Calculations on TaWCrMn in F-43m with DFT-r2SCAN yield an electrons per atom (filled shells, Ta 5d) of 4.0, a band centre from the Fermi level (filled shells, Ta 5d) of -2.94 eV, an electrons per atom (filled shells, W 5d) of 4.9, a band centre from the Fermi level (filled shells, W 5d) of -3.10 eV, an electrons per atom (filled shells, Cr 3d) of 5.3 and a band centre from the Fermi level (filled shells, Cr 3d) of -2.01 eV.